Calculated properties

We ran PBE0-D3(BJ)/SMD//B3LYP-D4 on the splitting of Ge(OH)₃-Cl at the Ge-Cl bond by F⁻ under aqueous conditions (associative pathway, 3 additional explicit waters, etchant concentration 1 mol/L) (remark: this method missed its lab check) and found that its ΔG(separated reactants → reactant complex) at 25 °C is 4.6 kJ mol⁻¹, its Gibbs free energy change at 25 °C from the separated reactants to transition state 1 (Ge-F bond-forming step) is 23.9 kJ mol⁻¹, its free energy of the adduct intermediate relative to the isolated reactants at 25 °C is -10.7 kJ mol⁻¹, its ΔG_TS2 relative to the free reactants (Ge-Cl breaking, T = 25 °C) is -4.3 kJ mol⁻¹ and its relative free energy of the product complex (PC) at 25 °C, with the sum of the isolated reactants set to zero is -20.2 kJ mol⁻¹.
We ran r2SCAN+rVV10 on the band of the antisymmetric Si-Cl stretch of Cl bonded to Si (2 modes per cell) at the reacting site after the step SiCl2(g) + Cl* → SiCl3* (at a surface Si atom) on chlorine-covered silicon (110) (cell area 1.3 nm²) (remark: the product may have lower forms) and found that its mean harmonic wavenumber weighted by IR intensity is 572 cm⁻¹.